{"formula": "RbLiBr2 (001) surface", "sg": "P4/nmm", "case": "9.6 Å thick film", "xc": "DFT-HSE06", "mean nearest-neighbour distance [Å]": 2.808, "film thickness t from the outermost nuclear positions [Å]": 6.675, "minimum nearest-neighbour distance [Å]": 2.465}
{"formula": "UV2O6", "sg": "P-31m", "case": "neutral vacant oxygen site (Va(O)), calculated in a cell of 27 atoms", "xc": "DFT-HSE06", "total magnetic moment per cell [μB]": 14, "highest spin magnetic moment among all atomic sites [μB]": 1.422}
{"formula": "K3Na3Bi2 (11-20) surface", "sg": "P3m1", "case": "14.1 Å thick film", "xc": "DFT-HSE06", "mean nearest-neighbour distance [Å]": 3.341, "film thickness t from the outermost nuclear positions [Å]": 14.61, "minimum nearest-neighbour distance [Å]": 3.076}
{"formula": "Ag2GaAl4", "sg": "R-3m", "xc": "SevenNet-0 (machine-learned potential)", "elastic constant C44 [GPa]": 19.84, "Poisson's ratio (Voigt–Reuss–Hill average)": 0.404, "longitudinal sound velocity vl (polycrystalline) [km/s]": 4.233, "polycrystalline transverse sound velocity [km/s]": 1.702, "Debye temperature derived from elastic moduli [K]": 222.8}
{"formula": "ScZrIrAg", "sg": "F-43m", "xc": "DFT-r2SCAN", "DOS within ~0.4 eV of EF [states/eV per atom]": 0.697}
{"formula": "Mg3AuAg2", "sg": "P4/mmm", "xc": "DFT-r2SCAN", "lattice parameter along the a axis [Å]": 3.326, "length of lattice vector c [Å]": 9.673, "density [g/cm^3]": 7.535, "mean nearest-neighbour distance [Å]": 2.841, "minimum nearest-neighbour distance [Å]": 2.824}
{"formula": "H2MoO3Cl2", "sg": "Pmn2_1", "case": "niobium-on-molybdenum substitution (Nb(Mo)), site fraction 1/4", "xc": "TASK", "total magnetic moment per cell [μB]": 1, "highest spin magnetic moment among all atomic sites [μB]": 0.628}
{"formula": "Ag8Al (001) surface", "sg": "I4/mmm", "case": "6.1 Å thick film", "xc": "PET-MAD-S 1.6 (machine-learned potential)", "surface energy per unit area [J/m²]": 1.05}
{"formula": "Sr5Se4Te (100) surface", "sg": "I4/m", "case": "9.9 Å thick film", "xc": "GAM", "conduction band minimum below the vacuum level [eV]": 2.15}
{"formula": "RhPtGa4", "sg": "P4/mmm", "case": "zinc-on-gallium substitution (Zn(Ga)), site fraction 1/16", "xc": "optB88-vdW", "DOS within ~0.4 eV of EF [states/eV per atom]": 0.435}
{"formula": "Ti4GaC2S", "sg": "P-6m2", "case": "Zn substituting for Ga, 1 in 4", "xc": "TASK", "DOS within ~0.4 eV of EF [states/eV per atom]": 0.334}
{"formula": "Mg3La", "case": "(0001) thin film, ≈8 Å thick, La → Cd substitution at the outermost La sites", "xc": "DFT-HSE06", "calculated band gap [eV]": 0.00}